First-principles data

FeCo2 (C2/m), (110) surface, 3.4 Å film
functional: DFT (PBEsol)
average nearest-neighbor distance: 2.250 Å
film thickness measured between the outermost atomic centers: 2.406 Å
smallest interatomic separation: 2.171 Å

(100)-oriented monoclinic ordered InSe₀.₅S₀.₅ surface (P2/m), thickness t = 18.5 Å
functional: DFT (PBEsol)
average nearest-neighbor distance: 2.579 Å
film thickness measured between the outermost atomic centers: 16.68 Å
smallest interatomic separation: 2.462 Å

Bi2InSbTe6 (Imm2), (010) surface, 9.5 Å film
functional: DFT (PBEsol)
average nearest-neighbor distance: 3.030 Å
film thickness measured between the outermost atomic centers: 6.257 Å
smallest interatomic separation: 2.946 Å

(110)-oriented tetragonal Ru₂Ir₃Zn surface (P4/mmm), thickness t = 11.5 Å
functional: DFT (r2SCAN)
average nearest-neighbor distance: 2.605 Å
film thickness measured between the outermost atomic centers: 10.03 Å
smallest interatomic separation: 2.569 Å